SmMoO₃ (space group Cmcm, #63)
functional: r2SCAN+U
remark: without scattering by spins
lattice thermal conductivity along a at 300 K by the Boltzmann equation in r2SCAN+U: 14.70 W/(m K)
lattice thermal conductivity along b at 300 K by the Boltzmann equation in r2SCAN+U: 10.57 W/(m K)
lattice thermal conductivity along c at 300 K by the Boltzmann equation in r2SCAN+U: 11.92 W/(m K)
lattice thermal conductivity in its best direction at 300 K by the Boltzmann equation in r2SCAN+U: 14.70 W/(m K)
mean lattice thermal conductivity with one isotope of each element at 300 K by the Boltzmann equation in r2SCAN+U: 12.89 W/(m K)

BiMnGaO5 (space group Pbam)
functional: r2SCAN+U
remark: without scattering by spins
lattice thermal conductivity along a at 300 K by the Boltzmann equation in r2SCAN+U: 4.19 W/(m K)
lattice thermal conductivity along b at 300 K by the Boltzmann equation in r2SCAN+U: 5.41 W/(m K)
lattice thermal conductivity along c at 300 K by the Boltzmann equation in r2SCAN+U: 5.19 W/(m K)
lattice thermal conductivity in its best direction at 300 K by the Boltzmann equation in r2SCAN+U: 5.41 W/(m K)
mean lattice thermal conductivity with one isotope of each element at 300 K by the Boltzmann equation in r2SCAN+U: 4.95 W/(m K)

CoCrB₂O₆ (space group C2/c, #15)
functional: r2SCAN+U
remark: without scattering by spins
lattice thermal conductivity along a at 300 K by the Boltzmann equation in r2SCAN+U: 30.45 W/(m K)
lattice thermal conductivity along b at 300 K by the Boltzmann equation in r2SCAN+U: 32.76 W/(m K)
lattice thermal conductivity along c at 300 K by the Boltzmann equation in r2SCAN+U: 40.61 W/(m K)
lattice thermal conductivity in its best direction at 300 K by the Boltzmann equation in r2SCAN+U: 40.79 W/(m K)
mean lattice thermal conductivity with one isotope of each element at 300 K by the Boltzmann equation in r2SCAN+U: 34.62 W/(m K)

Hf2MoO6 (space group P-1)
functional: r2SCAN+U
remark: without scattering by spins
lattice thermal conductivity along a at 300 K by the Boltzmann equation in r2SCAN+U: 25.14 W/(m K)
lattice thermal conductivity along b at 300 K by the Boltzmann equation in r2SCAN+U: 15.60 W/(m K)
lattice thermal conductivity along c at 300 K by the Boltzmann equation in r2SCAN+U: 18.23 W/(m K)
lattice thermal conductivity in its best direction at 300 K by the Boltzmann equation in r2SCAN+U: 25.15 W/(m K)
mean lattice thermal conductivity with one isotope of each element at 300 K by the Boltzmann equation in r2SCAN+U: 19.62 W/(m K)

ordered Cd₀.₅Zn₁.₅Ni₂PdPtO₈ (space group C2, #5)
functional: r2SCAN+U
remark: without scattering by spins
lattice thermal conductivity along a at 300 K by the Boltzmann equation in r2SCAN+U: 16.68 W/(m K)
lattice thermal conductivity along b at 300 K by the Boltzmann equation in r2SCAN+U: 17.30 W/(m K)
lattice thermal conductivity along c at 300 K by the Boltzmann equation in r2SCAN+U: 16.90 W/(m K)
lattice thermal conductivity in its best direction at 300 K by the Boltzmann equation in r2SCAN+U: 17.50 W/(m K)
mean lattice thermal conductivity with one isotope of each element at 300 K by the Boltzmann equation in r2SCAN+U: 17.22 W/(m K)

ScWO4 (space group Cmmm)
functional: r2SCAN+U
remark: without scattering by spins
lattice thermal conductivity along a at 300 K by the Boltzmann equation in r2SCAN+U: 16.14 W/(m K)
lattice thermal conductivity along b at 300 K by the Boltzmann equation in r2SCAN+U: 14.08 W/(m K)
lattice thermal conductivity along c at 300 K by the Boltzmann equation in r2SCAN+U: 31.84 W/(m K)
lattice thermal conductivity in its best direction at 300 K by the Boltzmann equation in r2SCAN+U: 31.84 W/(m K)
mean lattice thermal conductivity with one isotope of each element at 300 K by the Boltzmann equation in r2SCAN+U: 20.79 W/(m K)

copper(II) molybdate-III (space group P1̄, #2)
functional: r2SCAN+U
remark: without scattering by spins
lattice thermal conductivity along a at 300 K by the Boltzmann equation in r2SCAN+U: 5.26 W/(m K)
lattice thermal conductivity along b at 300 K by the Boltzmann equation in r2SCAN+U: 6.75 W/(m K)
lattice thermal conductivity along c at 300 K by the Boltzmann equation in r2SCAN+U: 4.72 W/(m K)
lattice thermal conductivity in its best direction at 300 K by the Boltzmann equation in r2SCAN+U: 8.42 W/(m K)
mean lattice thermal conductivity with one isotope of each element at 300 K by the Boltzmann equation in r2SCAN+U: 5.93 W/(m K)

clinopyroxene cobalt metagermanate
functional: r2SCAN+U
remark: without scattering by spins
lattice thermal conductivity along a at 300 K by the Boltzmann equation in r2SCAN+U: 7.60 W/(m K)
lattice thermal conductivity along b at 300 K by the Boltzmann equation in r2SCAN+U: 7.32 W/(m K)
lattice thermal conductivity along c at 300 K by the Boltzmann equation in r2SCAN+U: 11.18 W/(m K)
lattice thermal conductivity in its best direction at 300 K by the Boltzmann equation in r2SCAN+U: 12.64 W/(m K)
mean lattice thermal conductivity with one isotope of each element at 300 K by the Boltzmann equation in r2SCAN+U: 9.05 W/(m K)